[r²SCAN ΔSCF on HSE06 geometries] SiO2-covered Si3N4, Si atom (bonded to 3 O at 1.61 to 1.65 Å and 1 Si at 2.43 Å; 1.3 Å from the defect's centre; 5.3 Å into the amorphous SiO2 from the other interface) at an O vacancy (charge 0; 5.2 Å into the amorphous SiO2 from the interface) in a stack (remark: atoms' shifts narrowly missed their lab check; one small model of the interface; the frozen core made Si's shifts 12% too large in test molecules; includes this model's interface dipole): Si 2p core-level shift with respect to the mean binding energy in the interior of a-Si3N4 without the defect = 0.87 eV
[PBEsol ΔSCF on HSE06 geometries] Si3N4/GaN structure with polar interfaces, Si atom (bonded to 2 N at 1.76 to 1.77 Å and 2 Si at 2.41 to 2.48 Å; 1.8 Å from the defect's centre; 4.5 Å into the amorphous Si3N4 from the interface at the Ga face (0001) of GaN) at an N vacancy (charge -1; 5.1 Å into the amorphous Si3N4 from the interface at the Ga face (0001) of GaN) in a stack (remark: atoms' shifts narrowly missed their lab check; one small model of the interface; includes a wider rearrangement of the stack; atoms move off their sites; a lower structure may be missing; the frozen core made Si's shifts 12% too large in test molecules): Si 2p core-level shift with respect to the mean binding energy in the interior of a-Si3N4 without the defect = -1.74 eV, initial-state contribution to the Si 2p core-level shift relative to the mean line position inside defect-free amorphous Si3N4 = -1.11 eV, ΔBE(Si 2p), final-state component, w.r.t. avg. BE inside defect-free a-Si3N4 = -0.63 eV
[r²SCAN ΔSCF] cubic yttrium(III) oxide (Ia-3), Si substitutional on Y complexed with an Y vacancy (Si_Y–V_Y), charge -2, on the Y site with 6 O at 2.25 to 2.33 Å, atom: Si with 4 O at 1.64 to 1.69 Å, part of the defect (remark: such values missed their lab check; the frozen core may make Si's shifts 10 to 20% too large): Si 2p core-level binding energy shift relative to substitutional Si on the Y site in charge state +1 = -0.83 eV, initial-state contribution to the Si 2p core-level shift relative to substitutional Si on the Y site in charge state +1 = -0.87 eV, final-state contribution to the Si 2p core-level shift relative to Si on the Y site in charge state +1 = 0.04 eV
[PBEsol ΔSCF on HSE06 geometries] SiO2-covered 4H-SiC(11-20), Si atom (bonded to 2 O at 1.62 Å and 2 C at 1.78 to 1.91 Å; 2.6 Å from the defect's centre; 0.2 Å into the amorphous SiO2 from the interface) at Si on C's site (charge 0; 2.0 Å into the 4H-SiC from the interface) in a stack (remark: atoms' shifts narrowly missed their lab check; one small model of the interface; the frozen core made Si's shifts 12% too large in test molecules; includes this model's interface dipole): Si 2p core-level shift relative to the mean binding energy inside defect-free 4H-SiC = 0.64 eV, Si 2p ΔBE (initial-state part, ref. mean BE inside 4H-SiC without the defect) = 0.13 eV, Si 2p CLS, final-state part (ref. mean line inside defect-free 4H-SiC) = 0.51 eV
[HSE06 ΔSCF] SiO2/Si0.75Ge0.25(001) stack with the Si0.75Ge0.25 coherently strained to silicon, Si atom (bonded to 3 Si at 2.35 to 2.43 Å; 2.0 Å from the defect's centre; 6.6 Å into the Si0.75Ge0.25 from the interface) at a Ge vacancy (charge -1; spin moment 1 μB; 7.7 Å into the Si0.75Ge0.25 from the interface) in a stack (remark: atoms' shifts narrowly missed their lab check; one small model of the interface; the alloy is an ordered stand-in; the mean of any spin-split line; the frozen core made Si's shifts 12% too large in test molecules): defect-induced shift in the Si 2p binding energy of the same atom = -0.60 eV
[PBEsol ΔSCF on HSE06 geometries] SiO2/Si(111), Si atom (bonded to 4 O at 1.61 to 1.63 Å; 3.4 Å from the defect's centre; 1.7 Å into the amorphous SiO2 from the interface) at interstitial H (charge -1; 2.4 Å into the amorphous SiO2 from the interface) in a stack (remark: atoms' shifts narrowly missed their lab check; one small model of the interface; a bond of the stack has broken; the frozen core made Si's shifts 12% too large in test molecules; includes this model's interface dipole): silicon 2p core-electron binding energy relative to its average inside the Si with the defect absent = 2.79 eV, Si 2p initial-state shift with respect to the average binding energy in the interior of the silicon without the defect = 0.93 eV, final-state contribution to the Si 2p core-level shift relative to the mean line inside defect-free Si = 1.86 eV
[HSE06 ΔSCF] SiO2/Si0.5Ge0.5(001) stack with the Si0.5Ge0.5 coherently strained to silicon, Si atom (bonded to 3 O at 1.64 to 1.66 Å and 1 Si at 2.51 Å; 1.3 Å from the defect's centre; 3.7 Å into the amorphous SiO2 from the interface) at an O vacancy (charge 0; 4.5 Å into the amorphous SiO2 from the interface) in a stack (remark: atoms' shifts narrowly missed their lab check; one small model of the interface; the alloy is an ordered stand-in; the frozen core made Si's shifts 12% too large in test molecules; includes this model's interface dipole): Si 2p CLS vs. the mean BE in the defect-free Si0.5Ge0.5 interior = 3.93 eV
[r²SCAN ΔSCF] wurtzite GaN (P63mc), Mg on Ga's site next to Si on Ga's site, charge 0, atom: Si with 4 N at 1.74 to 1.79 Å, part of the defect (remark: such values missed their lab check; the frozen core may make Si's shifts 10 to 20% too large): Si 2p core-level binding energy shift relative to substitutional Si on the Ga site in charge state +1 = -0.50 eV, initial-state contribution to the Si 2p core-level shift relative to substitutional Si on the Ga site in charge state +1 = -0.52 eV, final-state contribution to the Si 2p core-level shift relative to Si on the Ga site in charge state +1 = 0.02 eV